[PBE0-D3(BJ) on r²SCAN+rVV10 geometries] hydrogenated amorphous silicon carbonitride (SiCN:H) with 39% H (modelled as Si36N22C28H54), reaction Si-C + NH3 → Si-NH2 + H-C of one molecule with one Si-C bond, at one 1.9 Å bond picked as typical, with the attacked Si bonded to 1 N and 3 C, and the leaving C to 1 H and 3 Si at angles of 104°, 110° and 121° to the bond (remark: not checked against measurements; the glass is a bond-switching model): energy of the unreacted molecule adjacent to the bond vs. the isolated molecule and guest-free glass = 0.07 eV
[B2GP-PLYP-D3(BJ)//ωB97X-D3(BJ)] the gas-phase ion-pair formation e⁻ + GeMeCl2 → GeMeCl⁺ + Cl⁻ + e⁻ (remark: not checked against measurements): thermodynamic threshold energy at 0 K = 7.84 eV
[LAK] V_N in a TiN(001)/a-Al2O3/TiN(001) stack, in the electrode's outer plane at interface 1, at a site bonded to 1 Al + 5 Ti, 8.6×10¹³ per cm² (remark: one site in one model; not checked against measurements): formation energy at the Fermi energy of the electrode, using the N2 molecule as the chemical potential reference = 3.61 eV
[HSE06 on r²SCAN geometries] underdense amorphous InGaZnO4 of density 5.24 g/cm³, O atom (bonded to 3 In and 1 Zn; 3.42 Å from the defect) at an O vacancy holding one H (charge -1; as H on metal; the missing O was bonded to 1 In, 1 Ga and 1 Zn; nearest metals Ga at 1.7 Å, Zn at 1.9 Å, Zn at 2.9 Å, In at 3.2 Å and In at 3.6 Å) (remark: such values missed their lab check; a learned potential made the glass; it may ionize in a larger cell; metals trap two of the electrons, and in HSE06 such forms are almost never as stable as charge +1): oxygen-17 quadrupolar coupling C_Q = 3.78 MHz